alpha-cristobalite SiO2 (101) surface carrying 4.9 × 10¹⁴ single silanols/cm², band of the O-H stretch of OH bonded to Si (one mode per cell) at the reacting site after the step Si-O-H* + HfCl4 → Si-O-HfCl3* + HCl (earlier: SiCl4 binds at O-H and loses Cl as HCl, then H2O replaces the grafted group's Cl with OH, releasing HCl (three times)), computational cell 1.6 nm² in area
functional: GGA-PBEsol
remark: not checked against measurements; the product may have lower forms; rough, from few k-points
infrared band strength per cell, summed over the two in-plane axes: 59 km/mol